| formula | case | method | remark | result |
|---|---|---|---|---|
| breaking of the germanium–germanium bond in GeH2(GeH3)-GeH3 (a molecular model of germanium) by the HF2⁻ anion with the NH4⁺ cation in water | 3 further explicit waters, etchant at 1 mol/L, its parts already together, direct path with no adduct | ωB97M-V/SMD//B3LYP-D4 | this method missed its lab check | ΔE_elec of the reactant complex vs. separated reactants -29.9 kJ/mol; electronic energy of the first intermediate relative to the separated reactants (with the bond broken and a new group on the center) 97.0 kJ/mol; Eel(INT2, bond cleaved, new group on the center) − Eel(separated reactants) 96.0 kJ/mol; electronic energy of TS3 (H transfer) relative to the separated reactants 105.6 kJ/mol; electronic energy of the product complex relative to the isolated reactants -17.4 kJ/mol |
| the aqueous oxidation of the Si-Si bond of SiH(SiH3)2-SiH3 (a cluster model of silicon) by H2O2 with HF | 3 further explicit waters, etchant at 1 mol/L, its parts already together, multistep oxidation | ωB97M-V/SMD//B3LYP-D4 | this method missed its lab check | ΔE_elec of the reactant complex vs. separated reactants -19.2 kJ/mol; E_elec rel. to isolated reactants (TS1, Si-O formation, 4 × H transfer) 62.1 kJ/mol; electronic energy of the intermediate relative to the separated reactants (with the bond whole) 56.7 kJ/mol; electronic energy of the second transition state relative to the separated reactants (Si-O forms, Si-Si breaks, O-O breaks and 2 H transfers) 75.7 kJ/mol; electronic energy of the product complex relative to the isolated reactants -508.1 kJ/mol |
| attack of water on Si(OH)3-OAl(OH)2(H2O) (a cluster representing aluminum silicate) that breaks the Si–O bond in aqueous solution | 3 further explicit waters, in pure water, associative path | ωB97M-V/SMD//B3LYP-D4 | this method missed its lab check; includes the metal's uptake of water; the metal may hold too few waters; forms with a further bridge, which can be much lower, were left out | ΔE_elec of the reactant complex vs. separated reactants -80.4 kJ/mol; electronic energy of TS1 (Si–O bond formation and H transfer) relative to the separated reactants -7.5 kJ/mol; electronic energy ΔE of the first intermediate (an adduct) with the separated reactants as zero -15.3 kJ/mol; electronic energy of the transition state involving 2 hydrogen transfers (TS2) referenced to the infinitely separated reactants 5.0 kJ/mol; Eel(INT2, adduct) − Eel(separated reactants) -13.9 kJ/mol; electronic energy of the silicon–oxygen bond cleavage transition state (TS3) referenced to the infinitely separated reactants -8.4 kJ/mol |
| splitting of the Zr–N bond of Zr(OH)3-NH2 (a molecular model of the oxidised surface of zirconium nitride) on reaction with HCl in water | 3 further explicit waters, etchant at 1 mol/L, its parts already together, a path on which the metal first binds the new group | ωB97M-V/SMD//B3LYP-D4 | this method missed its lab check; includes the metal's uptake of water; the metal may hold too few waters | ΔE_elec of the reactant complex vs. separated reactants -194.5 kJ/mol; electronic energy of the Zr–Cl bond-forming first transition state with respect to the separated reactants -168.1 kJ/mol; electronic energy of the pre-cleavage intermediate bearing a new non-water ligand on the metal, referenced to the free reactants -195.6 kJ/mol; TS2 electronic energy (Zr-N bond breaks, vs. free reactants) -140.8 kJ/mol; electronic energy of the product complex relative to the isolated reactants -190.1 kJ/mol |
| the aqueous cleavage of the Si-N bond of Si(OH)3-NH2 (a cluster model of silicon nitride) by HF with acetic acid | 3 further explicit waters, etchant at 1 mol/L, its parts already together, associative path | ωB97M-V/SMD//B3LYP-D4 | this method missed its lab check | ΔE_elec of the reactant complex vs. separated reactants -74.2 kJ/mol; electronic energy of the Si–F bond-forming first transition state with respect to the separated reactants -63.5 kJ/mol; electronic energy of the adduct intermediate relative to the separated reactants -125.0 kJ/mol; TS2 electronic energy (Si-N bond breaks, vs. free reactants) -97.0 kJ/mol; electronic energy of the product complex relative to the isolated reactants -149.2 kJ/mol |
| cleavage of the Al–O bond by H2SO4 in water for the Al(OH)2(H2O)-OAl(OH)2(H2O) cluster model of Al2O3 | 3 further explicit waters, etchant at 1 mol/L, its parts already together, a path on which the metal first binds the new group | ωB97M-V/SMD//B3LYP-D4 | this method missed its lab check; includes the metal's uptake of water; the metal may hold too few waters; forms with a further bridge, which can be much lower, were left out | ΔE_elec of the reactant complex vs. separated reactants -111.0 kJ/mol; electronic energy of the Al–O bond-forming first transition state with respect to the separated reactants -122.3 kJ/mol; electronic energy of the pre-cleavage intermediate bearing a new non-water ligand on the metal, referenced to the free reactants -187.9 kJ/mol; electronic energy of transition state 2, where the aluminum–oxygen bond breaks and 2 hydrogen transfers occur, relative to infinitely separated reactants -119.0 kJ/mol; electronic energy of the product complex relative to the isolated reactants -137.3 kJ/mol |
| aqueous Ge–Si oxidation reaction between H2O2 and the Ge(OH)2F–SiH3 molecular cluster model of SiGe | 3 further explicit waters, etchant at 1 mol/L, multistep oxidation | ωB97M-V/SMD//B3LYP-D4 | this method missed its lab check | ΔE_elec of the reactant complex vs. separated reactants -37.2 kJ/mol; electronic energy of the first intermediate relative to the separated reactants (with the bond whole) -26.7 kJ/mol; ΔE(TS2, Ge–Si cleavage + H transfer) vs. separated reactants -14.6 kJ/mol; electronic energy of the second intermediate relative to the separated reactants (with the bond broken and nothing in its place) -86.9 kJ/mol; electronic energy of TS3 (H transfer) relative to the separated reactants -88.3 kJ/mol; electronic energy of the third intermediate relative to the separated reactants (with the bond broken and nothing in its place) -101.8 kJ/mol |
| aqueous acid attack by H3O⁺ on cluster-modeled low-k organosilicate (Si(OSiH3)(OH)2-CH3) with hydrolytic Si-C bond rupture | 3 further explicit waters, etchant at 1 mol/L, dissociative path | ωB97M-V/SMD//B3LYP-D4 | this method missed its lab check; probably too high, as the hydronium must stay beside the bond | ΔE_elec of the reactant complex vs. separated reactants -40.0 kJ/mol; electronic energy of the first transition state relative to the separated reactants (Si-C breaks and H transfer) 118.2 kJ/mol; electronic energy of the intermediate relative to the separated reactants (with the bond broken and nothing in its place) 105.7 kJ/mol; electronic energy of the product complex relative to the isolated reactants -104.6 kJ/mol |
| the aqueous cleavage of the Si-H bond of Si(OH)F2-H by OH⁻ | 3 further explicit waters, etchant at 1 mol/L, associative path | ωB97M-V/SMD//B3LYP-D4 | this method missed its lab check | ΔE_elec of the reactant complex vs. separated reactants -102.5 kJ/mol; E_elec rel. to isolated reactants (TS1, Si-O formation, 2 × H transfer) -53.8 kJ/mol; electronic energy ΔE of the first intermediate (an adduct) with the separated reactants as zero -134.8 kJ/mol; TS2 electronic energy (Si-H bond breaks, vs. free reactants) -37.4 kJ/mol; Eel(INT2, bond cleaved, new group on the center) − Eel(separated reactants) -50.4 kJ/mol; ΔEel for separated reactants → TS3 (2 H transferred) -32.9 kJ/mol |
| Si-N bond breaking by H2O (aqueous, Si3N4 cluster model Si(OH)3-NHSi(OH)3) | 3 further explicit waters, in pure water, associative path | ωB97M-V/SMD//B3LYP-D4 | this method missed its lab check | ΔE_elec of the reactant complex vs. separated reactants -59.6 kJ/mol; electronic energy of the Si–O bond-forming first transition state with respect to the separated reactants -1.6 kJ/mol; electronic energy ΔE of the first intermediate (an adduct) with the separated reactants as zero -12.4 kJ/mol; electronic energy of the transition state involving 2 hydrogen transfers (TS2) referenced to the infinitely separated reactants 6.8 kJ/mol; Eel(INT2, adduct) − Eel(separated reactants) -49.2 kJ/mol; electronic energy of the silicon–nitrogen bond cleavage transition state (TS3) referenced to the infinitely separated reactants -42.9 kJ/mol |
| cleavage of the Si–O bond by aqueous F⁻ in the SiF3-OSiH3 cluster model of SiO2 | 3 further explicit waters, etchant at 1 mol/L, associative path | ωB97M-V/SMD//B3LYP-D4 | this method missed its lab check | ΔE_elec of the reactant complex vs. separated reactants -18.5 kJ/mol; electronic energy ΔE of the first intermediate (an adduct) with the separated reactants as zero -101.9 kJ/mol; E_elec of the Si–O bond-forming transition state TS2 relative to the sum of the isolated reactant energies -88.6 kJ/mol; Eel(INT2, adduct) − Eel(separated reactants) -114.3 kJ/mol; ΔEel for separated reactants → TS3 (3 H transferred) -68.6 kJ/mol; electronic energy change from the isolated reactants to intermediate 3 (adduct) -90.4 kJ/mol |
| Si–C bond-breaking reaction of Si(OH)3-CH2SiH3 (a cluster modeling SiC or SiCO) with F⁻ in water | 3 further explicit waters, etchant at 1 mol/L, associative path | ωB97M-V/SMD//B3LYP-D4 | this method missed its lab check | ΔE_elec of the reactant complex vs. separated reactants -60.5 kJ/mol; electronic energy of the Si–F bond-forming first transition state with respect to the separated reactants -29.9 kJ/mol; electronic energy of the adduct intermediate relative to the separated reactants -39.1 kJ/mol; ΔE(TS2, Si–C cleavage + H transfer) vs. separated reactants 69.0 kJ/mol; electronic energy of the product complex relative to the isolated reactants -117.8 kJ/mol |
| Si–O bond cleavage in the silicon oxynitride cluster model Si(OSiH3)2(NH2)-OSiH3 by H3PO4 in aqueous solution | 3 further explicit waters, etchant at 1 mol/L, associative path | ωB97M-V/SMD//B3LYP-D4 | this method missed its lab check | ΔE_elec of the reactant complex vs. separated reactants -58.5 kJ/mol; electronic energy of TS1 (Si–O bond formation and H transfer) relative to the separated reactants -43.9 kJ/mol; electronic energy ΔE of the first intermediate (an adduct) with the separated reactants as zero -103.1 kJ/mol; E_elec of the Si–O bond-forming transition state TS2 relative to the sum of the isolated reactant energies -61.5 kJ/mol; Eel(INT2, adduct) − Eel(separated reactants) -87.6 kJ/mol; ΔEel for separated reactants → TS3 (3 H transferred) -53.1 kJ/mol |
| NH3-promoted aqueous Ge-Ge hydrolysis in germanium modeled as the GeH2(GeH3)-GeH3 cluster | 3 further explicit waters, etchant at 1 mol/L, direct path with no adduct | ωB97M-V/SMD//B3LYP-D4 | this method missed its lab check | ΔE_elec of the reactant complex vs. separated reactants -29.5 kJ/mol; relative electronic energy of the bond-cleaved intermediate with a new group on the central atom (separated reactants as zero) 58.5 kJ/mol; TS2 electronic energy (H transfer, vs. free reactants) 100.9 kJ/mol; electronic energy of the product complex relative to the isolated reactants 0.7 kJ/mol |
| cleavage of the Ge–O bond by HF in water for the GeF3-OGe(OH)3 cluster model of GeO2 | 3 further explicit waters, etchant at 1 mol/L, associative path | ωB97M-V/SMD//B3LYP-D4 | this method missed its lab check | ΔE_elec of the reactant complex vs. separated reactants -41.4 kJ/mol; electronic energy ΔE of the first intermediate (an adduct) with the separated reactants as zero -112.8 kJ/mol; E_elec of the Ge–O bond-forming transition state TS2 relative to the sum of the isolated reactant energies -94.5 kJ/mol; Eel(INT2, adduct) − Eel(separated reactants) -124.1 kJ/mol; electronic energy of TS3 (H transfer) relative to the separated reactants -120.7 kJ/mol; electronic energy change from the isolated reactants to intermediate 3 (adduct) -127.5 kJ/mol |
| B–O bond breaking by HF2⁻(aq) in the B(OH)2-OSi(OH)3 cluster model of borosilicate glass | 3 further explicit waters, etchant at 1 mol/L, associative path | ωB97M-V/SMD//B3LYP-D4 | this method missed its lab check | ΔE_elec of the reactant complex vs. separated reactants -64.3 kJ/mol; electronic energy of TS1 (B–F bond formation and H transfer) relative to the separated reactants -27.3 kJ/mol; electronic energy ΔE of the first intermediate (an adduct) with the separated reactants as zero -76.8 kJ/mol; TS2 electronic energy (H transfer, vs. free reactants) -60.4 kJ/mol; Eel(INT2, adduct) − Eel(separated reactants) -63.8 kJ/mol; third-transition-state electronic energy ΔE measured from the isolated reactants (B–O bond scission accompanied by H transfer) -35.9 kJ/mol |
| Ge–Cl bond cleavage in Ge(OH)3-Cl by HF2⁻ in aqueous solution | 3 further explicit waters, etchant at 1 mol/L, associative path | ωB97M-V/SMD//B3LYP-D4 | this method missed its lab check | ΔE_elec of the reactant complex vs. separated reactants -65.2 kJ/mol; electronic energy of TS1 (Ge–F bond formation and H transfer) relative to the separated reactants -51.0 kJ/mol; electronic energy of the adduct intermediate relative to the separated reactants -79.1 kJ/mol; TS2 electronic energy (Ge-Cl bond breaks, vs. free reactants) -74.1 kJ/mol; electronic energy of the product complex relative to the isolated reactants -103.5 kJ/mol |
| aqueous-phase hydrolysis of the Si-Ge linkage by water in the Si(GeH3)3-GeH3 cluster representing SiGe | 3 further explicit waters, in pure water, direct path with no adduct | ωB97M-V/SMD//B3LYP-D4 | this method missed its lab check | ΔE_elec of the reactant complex vs. separated reactants -24.4 kJ/mol; relative electronic energy of the bond-cleaved intermediate with a new group on the central atom (separated reactants as zero) 73.9 kJ/mol; electronic energy of the transition state involving 2 hydrogen transfers (TS2) referenced to the infinitely separated reactants 90.8 kJ/mol; electronic energy of the product complex relative to the isolated reactants -48.7 kJ/mol |
| cleavage of the Ge–Si bond by HF in water for the GeH(GeH3)(SiH3)-SiH3 cluster model of SiGe | 3 further explicit waters, etchant at 1 mol/L, direct path with no adduct | ωB97M-V/SMD//B3LYP-D4 | this method missed its lab check | ΔE_elec of the reactant complex vs. separated reactants -22.9 kJ/mol; electronic energy of the transition state relative to the separated reactants (Ge-F forms, Ge-Si breaks and 3 H transfers) 145.7 kJ/mol; electronic energy of the product complex relative to the isolated reactants -13.7 kJ/mol |
| B(OH)2–OB(OH)2 + H3O⁺(aq) (B–O acid hydrolysis, B2O3 cluster model) | 3 further explicit waters, etchant at 1 mol/L, associative path | ωB97M-V/SMD//B3LYP-D4 | this method missed its lab check; probably too high, as the hydronium must stay beside the bond | ΔE_elec of the reactant complex vs. separated reactants -35.6 kJ/mol; electronic energy of the B–O bond-forming first transition state with respect to the separated reactants -9.4 kJ/mol; electronic energy ΔE of the first intermediate (an adduct) with the separated reactants as zero -22.6 kJ/mol; TS2 electronic energy (H transfer, vs. free reactants) -3.4 kJ/mol; Eel(INT2, adduct) − Eel(separated reactants) -6.6 kJ/mol; third-transition-state electronic energy ΔE measured from the isolated reactants (B–O bond scission accompanied by H transfer) -3.5 kJ/mol |
| aqueous cleavage of the Si-C bond of Si(OH)3-CH2OH (a cluster model of a low-k film, as made or after a plasma) by acid hydrolysis with H3O⁺ | 3 further explicit waters, etchant at 1 mol/L, dissociative path | ωB97M-V/SMD//B3LYP-D4 | this method missed its lab check; probably too high, as the hydronium must stay beside the bond | ΔE_elec of the reactant complex vs. separated reactants -46.3 kJ/mol; electronic energy of the first transition state relative to the separated reactants (Si-C breaks and H transfer) 125.5 kJ/mol; electronic energy of the intermediate relative to the separated reactants (with the bond broken and nothing in its place) 64.7 kJ/mol; electronic energy of the product complex relative to the isolated reactants -154.6 kJ/mol |
| cleavage of the Ga–As bond by H3PO4 in water for the GaCl2(H2O)-AsH2 cluster model of GaAs | 3 further explicit waters, etchant at 1 mol/L, a path on which the metal first binds the new group | ωB97M-V/SMD//B3LYP-D4 | this method missed its lab check; includes the metal's uptake of water; the metal may hold too few waters | ΔE_elec of the reactant complex vs. separated reactants -56.1 kJ/mol; electronic energy of the Ga–O bond-forming first transition state with respect to the separated reactants -29.4 kJ/mol; relative electronic energy of IM1 with the bond uncleaved and a new non-water group on the metal center (separated reactants as zero) -77.3 kJ/mol; electronic energy of the transition state involving 2 hydrogen transfers (TS2) referenced to the infinitely separated reactants -16.6 kJ/mol; electronic energy of IM2 (uncleaved, with a new non-water group attached to the metal) relative to the sum of the isolated reactant energies -52.5 kJ/mol; electronic energy of the gallium–arsenic bond cleavage transition state (TS3) referenced to the infinitely separated reactants -51.0 kJ/mol |
| OH⁻ attack on the germanium model cluster GeH(GeH3)2-H in water with cleavage of the Ge–H bond | 4 further explicit waters, etchant at 1 mol/L, direct path with no adduct | ωB97M-V/SMD//B3LYP-D4 | this method missed its lab check | ΔE_elec of the reactant complex vs. separated reactants -26.9 kJ/mol; relative electronic energy of the bond-cleaved intermediate with a new group on the central atom (separated reactants as zero) 55.6 kJ/mol; TS2 electronic energy (H transfer, vs. free reactants) 70.2 kJ/mol; electronic energy of the product complex relative to the isolated reactants -10.6 kJ/mol |
| OH⁻-induced splitting of SiF3-OSiH3 (SiO2 model cluster) at its Si–O bond under aqueous conditions | 3 further explicit waters, etchant at 1 mol/L, associative path | ωB97M-V/SMD//B3LYP-D4 | this method missed its lab check | ΔE_elec of the reactant complex vs. separated reactants -22.4 kJ/mol; electronic energy ΔE of the first intermediate (an adduct) with the separated reactants as zero -154.8 kJ/mol; E_elec of the Si–O bond-forming transition state TS2 relative to the sum of the isolated reactant energies -127.3 kJ/mol; Eel(INT2, adduct) − Eel(separated reactants) -138.7 kJ/mol; ΔEel for separated reactants → TS3 (2 H transferred) -94.1 kJ/mol; electronic energy change from the isolated reactants to intermediate 3 (adduct) -117.8 kJ/mol |
| aqueous cleavage of the Si-O bond of SiF2-O in the ring SiF2O(SiH2O)4 (a cluster model of SiO2) by H3PO4 | 3 further explicit waters, etchant at 1 mol/L, associative path | ωB97M-V/SMD//B3LYP-D4 | this method missed its lab check | ΔE_elec of the reactant complex vs. separated reactants -48.2 kJ/mol; electronic energy of the Si–O bond-forming first transition state with respect to the separated reactants -46.1 kJ/mol; electronic energy ΔE of the first intermediate (an adduct) with the separated reactants as zero -50.2 kJ/mol; TS2 electronic energy (H transfer, vs. free reactants) -25.9 kJ/mol; Eel(INT2, adduct) − Eel(separated reactants) -31.8 kJ/mol; electronic energy of the silicon–oxygen bond cleavage transition state (TS3) referenced to the infinitely separated reactants -24.1 kJ/mol |
| aqueous-phase scission of the silicon–oxygen bond in Si(OH)3-OSiH3 (a molecular model for SiO2) by H2O2 (whose oxygen–oxygen bond stays intact) | 3 further explicit waters, etchant at 1 mol/L, associative path | ωB97M-V/SMD//B3LYP-D4 | this method missed its lab check | ΔE_elec of the reactant complex vs. separated reactants -44.5 kJ/mol; electronic energy of TS1 (Si–O bond formation and H transfer) relative to the separated reactants 7.0 kJ/mol; electronic energy of the adduct intermediate relative to the separated reactants 7.2 kJ/mol; ΔE(TS2, Si–O cleavage + H transfer) vs. separated reactants 31.0 kJ/mol; electronic energy of the product complex relative to the isolated reactants -17.7 kJ/mol |
| H3PO4-facilitated splitting of the Si–N linkage of Si(NHSiH3)3-NH2 (a molecular model of silicon nitride) by water in aqueous media | 3 further explicit waters, etchant at 1 mol/L, associative path | ωB97M-V/SMD//B3LYP-D4 | this method missed its lab check | ΔE_elec of the reactant complex vs. separated reactants -79.5 kJ/mol; electronic energy of the Si–O bond-forming first transition state with respect to the separated reactants -54.9 kJ/mol; electronic energy ΔE of the first intermediate (an adduct) with the separated reactants as zero -98.2 kJ/mol; electronic energy of the transition state involving 2 hydrogen transfers (TS2) referenced to the infinitely separated reactants -73.1 kJ/mol; Eel(INT2, adduct) − Eel(separated reactants) -115.2 kJ/mol; electronic energy of the third transition state (formation of the Si–O bond) with respect to the isolated reactants -65.4 kJ/mol |
| Si–O bond-breaking reaction in the etching of SiGe oxide by aqueous HF with H3O⁺, modeled by the Si(OH)3-OGe(OH)3 cluster | 3 further explicit waters, etchant at 1 mol/L, its parts already together, associative path | ωB97M-V/SMD//B3LYP-D4 | this method missed its lab check | ΔE_elec of the reactant complex vs. separated reactants -61.6 kJ/mol; electronic energy of TS1 (Si–F bond formation and H transfer) relative to the separated reactants -30.8 kJ/mol; electronic energy ΔE of the first intermediate (an adduct) with the separated reactants as zero -54.1 kJ/mol; TS2 electronic energy (H transfer, vs. free reactants) -55.1 kJ/mol; Eel(INT2, adduct) − Eel(separated reactants) -67.1 kJ/mol; electronic energy of the silicon–oxygen bond cleavage transition state (TS3) referenced to the infinitely separated reactants -55.0 kJ/mol |
| H2SO4-assisted Si-O hydrolysis step in aqueous etching of SiO2 (modeled by the Si(OH)2F-OSi(OH)3 cluster) | 3 further explicit waters, etchant at 1 mol/L, its parts already together, associative path | ωB97M-V/SMD//B3LYP-D4 | this method missed its lab check | ΔE_elec of the reactant complex vs. separated reactants -69.1 kJ/mol; electronic energy of the Si–O bond-forming first transition state with respect to the separated reactants -25.3 kJ/mol; electronic energy ΔE of the first intermediate (an adduct) with the separated reactants as zero -39.8 kJ/mol; TS2 electronic energy (H transfer, vs. free reactants) -10.6 kJ/mol; Eel(INT2, adduct) − Eel(separated reactants) -33.5 kJ/mol; electronic energy of TS3 (H transfer) relative to the separated reactants -11.1 kJ/mol |
| aqueous cleavage of the Si-O bond of SiF3-OSO2OH (a cluster model of SiO2 in sulfuric acid) by HF with H3O⁺ | 3 further explicit waters, etchant at 1 mol/L, its parts already together, associative path | ωB97M-V/SMD//B3LYP-D4 | this method missed its lab check | ΔE_elec of the reactant complex vs. separated reactants -80.2 kJ/mol; electronic energy of TS1 (Si–F bond formation and H transfer) relative to the separated reactants -62.9 kJ/mol; electronic energy of the adduct intermediate relative to the separated reactants -106.7 kJ/mol; TS2 electronic energy (Si-O bond breaks, vs. free reactants) -106.2 kJ/mol; electronic energy of the product complex relative to the isolated reactants -109.4 kJ/mol |
| the aqueous cleavage of the Si-O bond of Si(OSiH3)(OH)F-OSiH3 (a cluster model of SiO2) by OH⁻ | 3 further explicit waters, etchant at 1 mol/L, associative path | ωB97M-V/SMD//B3LYP-D4 | this method missed its lab check | ΔE_elec of the reactant complex vs. separated reactants -99.2 kJ/mol; electronic energy of the Si–O bond-forming first transition state with respect to the separated reactants -48.8 kJ/mol; electronic energy of the adduct intermediate relative to the separated reactants -115.2 kJ/mol; TS2 electronic energy (Si-O bond breaks, vs. free reactants) -73.6 kJ/mol; electronic energy of the product complex relative to the isolated reactants -97.6 kJ/mol |
| aqueous cleavage of the B-O bond of [BF3-OH]⁻ by HF with H3O⁺ | 3 further explicit waters, etchant at 1 mol/L, its parts already together, direct path with no adduct | ωB97M-V/SMD//B3LYP-D4 | this method missed its lab check | ΔE_elec of the reactant complex vs. separated reactants -58.9 kJ/mol; electronic energy of the transition state relative to the separated reactants (B-F forms, B-O breaks and H transfer) 33.4 kJ/mol; electronic energy of the product complex relative to the isolated reactants -86.2 kJ/mol |